Computed values

According to r2SCAN+rVV10, K2PrInI6 (R3) has a formation enthalpy of -1.40 eV per atom.
At the r2SCAN+U level, Ce3UO8 (R-3m) shows a bare plasma frequency ωpl of 0.74 eV, a root-mean-square Fermi velocity of 0.81 ×10⁵ m/s, a bulk resistivity × electron mean free path of 75.1 ×10⁻¹⁶ Ω m², a lowest plasma frequency ωp of 0.17 eV, a maximum plasma frequency of 0.90 eV and a ρ × λ (best axis) of 51.1 ×10⁻¹⁶ Ω m².
According to r²SCAN, NdRu4B4 (I41/acd) has a mean atomic volume of 11.8 Å³/atom.
According to r²SCAN, PbTi(PO4)2 (C2/c) has an electron effective mass of 4.20 m₀.